* hexagonal close-packed thallium, at 4.5 GPa: DFT (PBE) in-plane ρ0 × λ (⊥ c) 11.33 10⁻¹⁶ Ω m², c-axis resistivity scaling figure of merit (ρ0λ) 8.014 10⁻¹⁶ Ω m²
* Hf2TaC3 (I4/mmm): DFT (PBE) in-plane ρ0 × λ (⊥ c) 13.60 10⁻¹⁶ Ω m², c-axis resistivity scaling figure of merit (ρ0λ) 12.48 10⁻¹⁶ Ω m², ν_VRH 0.195, longitudinal acoustic velocity (polycrystalline average) 6.415 km/s, polycrystalline shear wave velocity 3.950 km/s, θD from elastic constants 566.1 K
* Hf2Au (I4/mmm): DFT (PBEsol) in-plane ρ0 × λ (⊥ c) 18.84 10⁻¹⁶ Ω m², c-axis resistivity scaling figure of merit (ρ0λ) 21.14 10⁻¹⁶ Ω m²
* NiCu2Al intermetallic (R-3m, rhombohedral): DFT (PBE) in-plane ρ0 × λ (⊥ c) 7.165 10⁻¹⁶ Ω m², c-axis resistivity scaling figure of merit (ρ0λ) 12.65 10⁻¹⁶ Ω m²